Computed values

| compound | space group | system | method | result |
|---|---|---|---|---|
| HfSr₂Te₄ | Pbam, No. 55 | (010) surface plane, 19.7 Å film | LDA | computed bandgap 0.6 eV |
| CdCu₂GeTe₄ | I4̄2m, No. 121 | Cr(Cu) defect, 1 in 8 | HSE06 | computed widest DOS gap near the Fermi level EF 0.317 eV; computed occupied-unoccupied gap 0.285 eV; total magnetic moment per cell 4.998 μ_B; largest single-site spin moment (m_max) 4.062 μ_B |